Computed values

compound, space group, theory, calculated band gap [eV]
monoclinic BaN₃Cl, "P2₁/m, no. 11", HSE06, 5.36
Zr6Ni20P13, P-6, r2SCAN, 0.00
CsCa(NO2)3, R3, HSE06, 4.65
orthorhombic AlSe₂H, "Pca2₁, no. 29", HSE06, 3.51
orthorhombic SnNiNa, "Pnma, no. 62", r2SCAN, 0.00
orthorhombic GaLa₃O₆, "Cmc2₁, no. 36", r2SCAN, 4.45
hexagonal lithium calcium phosphate, "P6₁, no. 169", r2SCAN, 6.04
tetragonal In₃ScS₆, "I4₁/amd, no. 141", HSE06, 1.81
trigonal InSiTe₃, "P3̄1m, no. 162", HSE06, 0.95
hexagonal TaLiO₂, "P6₃/mmc, no. 194", DD-RSH-CAM with spin-orbit coupling, 2.73
orthorhombic ScZnRbTe₃, "Cmcm, no. 63", HSE06, 1.72
chalcopyrite lithium aluminum telluride, -, HSEsol, 2.96